r²SCAN+rVV10 predicts that BaAg<sub>2</sub>Cs<sub>3</sub>Cl<sub>9</sub> [P-3m1, trigonal] has a formation enthalpy of -1.78 eV per atom. r²SCAN predicts that In<sub>2</sub>ZnPt<sub>2</sub>PdTi<sub>3</sub> [Amm2, orthorhombic] has a formation enthalpy of -0.67 eV per atom. r²SCAN gives ordered SrIn<sub>0.5</sub>Ga<sub>0.5</sub> [P2<sub>1</sub>/m, monoclinic] a formation enthalpy of -0.51 eV per atom. r²SCAN gives ZnZr<sub>4</sub>C<sub>2</sub>S [P-6m2, hexagonal] a formation enthalpy of -1.06 eV per atom. r²SCAN gives Ga<sub>7</sub>RhLa<sub>2</sub> [P-4m2, tetragonal] a formation enthalpy of -0.66 eV per atom. As measured, CoGa (B2, Pm-3m) has a formation enthalpy of -71 kJ/mol, or -0.37 eV/atom. r²SCAN predicts that CoGa [P21] has a formation enthalpy of -0.10 eV per atom. r²SCAN+rVV10 gives Rb2LaPaSe4 [P2/m] a formation enthalpy of -1.80 eV per atom. r²SCAN+U gives Mg3Fe3O8 [R-3m] a formation enthalpy of -2.18 eV per atom.